Compound & Space group & Case & Functional & Remark & Result \\
\hline
Sb adatom on free-standing 1L 1H-MoSe$_{2}$ with one top-face Se atom exchanged for O & - & - & r2SCAN+rVV10 & this method missed its lab check & binding energy (at its deepest site, against the free atom, positive if bound) 0.44 eV; energy relative to the free atom (at the transition state for passing through) 4.11 eV; energy relative to bulk Sb (at its deepest site) 2.35 eV; energy relative to bulk Sb (at the transition state for passing through) 6.90 eV; energy relative to an adatom on the pristine sheet (at its deepest site) -0.16 eV; energy relative to an adatom on the pristine sheet (at the transition state for passing through) 4.39 eV \\
2H-WS$_{2}$ & P6$_{3}$/mmc & Zn$_{\mathrm{i}}$ & HSE06 & a lower state may be missing; this method missed its lab check & transition level above valence band (+2/+1) 0.54 eV; transition level below conduction band (+2/+1) 1.05 eV; transition level above valence band (+1/0) 0.92 eV; transition level below conduction band (+1/0) 0.67 eV \\
PSG with a 1:8 P:Si atomic ratio (modeled as Si$_{32}$P$_{4}$O$_{74}$) & - & reaction P-O + H2O → P-OH + H-O of one molecule with one P-O bond, lowest-lying among such bonds considered & rev-vdW-DF2 on r2SCAN+rVV10 geometries & the same calculation in r2SCAN+rVV10 missed its lab check on reaction energies; the glass is a bond-switching model & reaction energy (from the free gas and the empty glass, negative if favourable) -0.70 eV \\
amorphous InGaZnO4 of low density (5.24 g/cm³) & - & Ga atom (bonded to 4 O; to 5 O without the defect; 2.01 Å from the defect) at an O vacancy (charge +2; the missing O was bonded to 1 In, 2 Ga and 1 Zn; nearest metals Ga at 1.9 Å, Ga at 2.0 Å, Zn at 2.1 Å, In at 2.5 Å and Zn at 3.7 Å) & LAK on r2SCAN geometries & such values missed their lab check; a learned potential made the glass; includes a lasting rearrangement of the glass & quadrupole coupling C_Q of ⁷¹Ga 23.3 MHz \\